Calculated properties

We ran PBEsol ΔSCF on r2SCAN+rVV10 geometries on a C atom (in C6H15O3Ti; bonded to 2 H, O and C; one of 3 alike) of the adsorbed product of the step O-H* + Ti(OEt)4 → O-Ti(OEt)3* + EtOH on hydroxylated anatase TiO2(001), with 4.7 terminal OH per nm² (coverage 0.78 per nm²) (remark: its lab check passed, but had no case like this; the real surface's full reconstruction is left out; the product may have lower forms) and found that its C 1s BE (vs. E_vac of the adsorbate-free surface, one-point calibration to experiment) is 291.78 eV.